Cl1 Sb1 Se1 (C2/m, #12), 2D slab, 4-layer; rVV10; hole mass (harmonic mean over directions): 0.695 m_e
Ag1 B1 O2 (C2/c, #15); PBEsol+D3(BJ); hole mass (harmonic mean over directions): 1.709 m_e
Sr6AsP2At3 (C2/m); hybrid DFT (HSE06); hole mass (harmonic mean over directions): 0.642 m_e; energy of mixing from Sr2PAt and Sr2AsAt in the R-3m structure: 0.479 meV/atom
Cl1 Hg1 Te1 (P$\bar{1}$, #2), 2D slab, 1-layer slab; DFT-LDA; hole mass (harmonic mean over directions): 0.271 m_e
La4Cs4Se3STe4 (R3m); DFT (r2SCAN); hole mass (harmonic mean over directions): 0.641 m_e; energy of mixing from LaCsSeTe and LaCsSTe in the R3m structure: 0.972 meV/atom
Se2 Si1 (P$\bar{4}$m2, #115), 2D slab, 3-layer; r²SCAN+D3(BJ); hole mass (harmonic mean over directions): 0.518 m_e
CsNa5Bi2 (P3m1); mTASK; hole mass (harmonic mean over directions): 0.948 m_e
Br2 O4 Sn3 Te1 (Amm2, #38); DFT (r2SCAN); hole mass (harmonic mean over directions): 0.736 m_e
Cd1 Cs4 H2 Sb2 Zn1 (Pm, #6); DFT-LDA (remark: doubtful); hole mass (harmonic mean over directions): 0.393 m_e
Ga1 H6 K2 Na1 (Fm$\bar{3}$m, #225); PBEsol+D3(BJ); hole mass (harmonic mean over directions): 0.691 m_e
Al1 Ba1 In1 Po4 (I222, #23); DFT-LDA (remark: doubtful: the gap is so narrow that the bands may be inverted); hole mass (harmonic mean over directions): 0.164 m_e
BiNbO4 (Cmc21); DFT (PBEsol); hole mass (harmonic mean over directions): 1.457 m_e